{"formula": "MnFe2Pt", "sg": "I4/mmm", "xc": "DFT (r2SCAN)", "Mn spin moment magnitude (with SOC) [μB]": 3.69, "Fe spin moment magnitude (with SOC) [μB]": 2.96, "spin contribution to the total magnetic moment with SOC [μB per formula unit]": 2.10}